Simulation summary

PBEsol ΔSCF on r2SCAN+rVV10 geometries predicts that a surface As atom (bonded to 2 In, and to O of the adsorbate; 0.2 Å above the adsorbate-free surface's top heavy atom) beside adsorbed atomic O on clean In0.5Ga0.5As(110) (adsorbed at an areal density of 0.69/nm²) (remark: its lab check passed, but had no case like this; the alloy is an ordered stand-in; a bond of the surface opens) has an E_B(As 3d5/2) − E_B(substrate As 3d5/2) of 0.59 eV.

r2SCAN ΔSCF on r2SCAN+rVV10 geometries gives a surface As atom (bonded to 3 Ga, and to Cl of the adsorbate; 0.4 Å below the adsorbate-free surface's top heavy atom) beside reacted Cl2 (split into Cl (on As) and Cl (on Ga)) on clean GaAs(110) (adsorbed at an areal density of 0.74/nm²) (remark: its lab check passed, but had no case like this; other products may be lower) an E_B(As 3d5/2) − E_B(substrate As 3d5/2) of 1.19 eV, an As 3d5/2 XPS shift due to initial-state effects, measured from the substrate's own peak of 0.94 eV and a core-hole screening contribution to the As 3d5/2 BE shift relative to the substrate signal of 0.25 eV.